Computed values

Compound  Case  Functional  Remark  Result
bare TiN(100)  reaction MoOF4 → MoOF3* + F* at a full inhibitor layer of acetylacetone (enol) (bound by Hacac → C5H7O2* + ½ H2; 3.4 per nm²), 1.78 nm² cell  r²SCAN+rVV10  -  Bader charge of the reacting Ti atom at the transition state 2.04 e; Bader charge of the reacting Mo atom at the transition state 2.56 e; Bader charge of the reacting F atom at the transition state -0.76 e
SrTiO3(001) (tetragonal phase, SrO termination, no adsorbates)  etch step *OH + *OH → *O + H2O(g) (H2O forming from OH and a neighbouring OH; once the site has reacted with 2 HCl), lateral cell area of 1.21 nm²  r²SCAN+rVV10  the saddle covers only a later part of the step  Bader charge of the reacting Ti atom at the transition state 2.27 e; Bader charge of the reacting H atom at the transition state 0.62 e
amorphous TiO2 with 4.1 OH per nm²  reaction aniline → aniline* (which only swaps a proton with the surface), 1.46 nm² cell  r²SCAN+rVV10  one patch of a glass that a learned potential made; the saddle may be that of another motion  Bader charge of the reacting Ti atom at the transition state 2.31 e; Bader charge of the reacting O atom at the transition state -1.20 e; Bader charge of the reacting N atom at the transition state -1.25 e; Bader charge of the reacting H atom at the transition state 0.62 e
bare C54 TiSi2(001) surface  reaction C4H10O3P* → C4H9* + HO3P* at a full inhibitor layer of butylphosphonic acid (bound by BuPO3H2 → PC4H10O3* + H*; 3.8 per nm²), lateral cell area: 1.57 nm²  r²SCAN+rVV10  the slab has a lower form  Bader charge of the reacting Ti atom at the transition state 1.42 e; Bader charge of the reacting C atom at the transition state -0.36 e; Bader charge of the reacting P atom at the transition state 2.36 e